First-principles data

At the HSE06 hybrid DFT level, the $\mathrm{Co_{La}}$ defect in A-type lanthanum oxide (charge 0, spin 2, about Cs symmetry, nucleus: Co with 4 O at 1.83 to 1.95 Å, part of the defect and with the most spin) (remark: transition-metal guests' couplings missed their lab check; the orbital term is left out, and may be large) shows a smallest-magnitude principal value of the ⁵⁹Co hyperfine tensor of -28.5 MHz, a principal component of A(⁵⁹Co) with intermediate magnitude of -162 MHz, a largest-magnitude ⁵⁹Co principal HFCC A$_{ii}$ of -169 MHz and a core contribution to the ⁵⁹Co Fermi-contact hyperfine constant of -195 MHz.